When Ge (Fd-3m) with Mg on 1.56% of the Ge sites (6.8×10²⁰ cm⁻³) (periodic array of neutral dopants, at the undoped r2SCAN lattice, no spin-orbit coupling, conduction band edge taken at L) is calculated with TASK on r²SCAN geometries (remark: not checked against measurements; the band is ill-defined at some k-points; the Fermi level is uncertain), the Fermi level below the valence band edge is 0.439 eV and the Fermi level below the conduction band edge is 1.089 eV. When the P-4m2 phase of GaAlAs2 with magnesium substituted for 6.25% of its aluminum atoms (6.8×10²⁰ dopants per cm³) (ordered alloy, neutral dopants in a periodic supercell, undoped r2SCAN lattice parameters, without SOC) is calculated with r²SCAN (remark: not checked against measurements), the Fermi level below the valence band edge (undoped host with as many holes in rigid bands) is 0.186 eV and the density of states at the Fermi level (undoped host with as many holes in rigid bands) is 5.9e+21 per eV per cm³.